DFT results

GaAlAs2 [P3m1] was studied in PBE (remark: without LO-TO splitting), where its highest phonon wavenumber at q = 0 (without LO–TO splitting) equals 344 1/cm. Within LDA, rhombohedral CoNiGe4 [R-3m] (remark: without LO-TO splitting) is found to have a highest phonon wavenumber at q = 0 (without LO–TO splitting) of 247 1/cm.